When Zr2CrB2 (No. 127) (+2% (001) biaxial strain) is calculated with PBEsol (remark: not the ground state), the N(E) within ~0.2 eV of EF is 0.699 states/eV per atom, the spin polarisation near the Fermi level is -46.89 % and the largest atomic spin magnetic moment is 1.038 μB.
We ran PBEsol on PdCu4Al4Sn (No. 8) ((001)-plane biaxial strain: +1.5%, cell clamped out of plane) (remark: doubtful: the k-mesh, or the interpolation on it, may be too coarse) and found that its N(E) within ~0.2 eV of EF is 0.246 states/eV per atom.